First-principles data

Compound & Symmetry & Case & Theory & Remark & Work function [eV] \\
\hline
Ta2WMn & Fm-3m & (110) surface, 4.4 Å film & LDA & - & 4.3 \\
TiWSiGe$_{3}$(100) & C2, no. 5 & 10.5 Å film & HSE06 & - & 4.5 \\
HfIrCuAl & F-43m & (110) surface, 4.4 Å film & r²SCAN & - & 4.0 \\
Sn$_{3}$NiPt$_{2}$La$_{3}$ & - & thin film exposing the (10$\bar{1}$0) face, about 13 Å thick (on the ordered crystal's own axes), with Lu for the outermost La & HSE06 & - & 3.7 \\
VMo4Si3 & I4/mcm & (101) surface, 8.6 Å film & GGA-PBEsol & - & 4.4 \\
Zn2In2S5 & R3m & sheet, 2 layers & PBEsol+D3(BJ) & doubtful & 3.6 \\
La$_{4}$Mg$_{3}$Ge(110) & P4/mmm, no. 123 & 11.1 Å film & HSE12s & - & 3.2 \\
PdF$_{4}$ & - & Pt$_{\mathrm{Pd}}$ center in a sheet, 1 in 4 & LDA & - & 9.3 \\
Au$_{2}$RhSc(100) & I4/mmm, no. 139 & 7.8 Å film & LDA & - & 4.7 \\
Be$_{2}$H$_{3}$BO$_{5}$ & P1, no. 1 & 2D slab, 3 layers & HSE12s & doubtful & 2.3 \\
SnMnSe$_{4}$ & P2/m, no. 10 & 2D slab, 1 layer & r²SCAN+rVV10 & doubtful & 5.9 \\
GaMg$_{4}$Ba$_{5}$ & - & thin film exposing the (110) face, about 9 Å thick ({110} on the underlying cubic axes), with Al for the outermost Ga & HSE06 & - & 2.6 \\
Sr2As & I4/mmm & (100) surface, 7.1 Å film & PBEsol+D3(BJ) & - & 2.6 \\
MnFe2PdNi2 & P4/mmm & (110) surface, 7.4 Å film & r²SCAN+rVV10 & - & 4.6 \\
Ag$_{4}$Au$_{5}$Ge(110) & P4/mmm, no. 123 & 8.2 Å film & r²SCAN & - & 4.6 \\
SnAlMg$_{4}$(101) & P4/mmm, no. 123 & 7.7 Å film & r²SCAN & - & 3.4 \\